α-cristobalite SiO$_2$(101) with a single-silanol density of 4.9 nm⁻², reaction O-WF3(OH)2* + H2O → O-WF2(OH)3* + HF (co-reactant's ligand exchange; following O-H* + WF6 → O-WF5* + HF and then O-WF5* + H2O → O-WF4(OH)* + HF and then O-WF4(OH)* + H2O → O-WF3(OH)2* + HF; the grafted W is bonded to one O of the surface), slab area 1.63 nm² per cell; HSE06-D3(BJ)//r2SCAN+rVV10 with a ωB97M-V cluster correction (remark: r2SCAN+rVV10 missed its lab check on barriers; a higher saddle may lie on the way); activation barrier (from the adsorbed state): 1.20 eV; transition-state energy (relative to the separated reactants): 0.38 eV; reverse barrier (from the adsorbed products): 0.48 eV; overall barrier (largest rise from any state to a later one, desorption included): 1.22 eV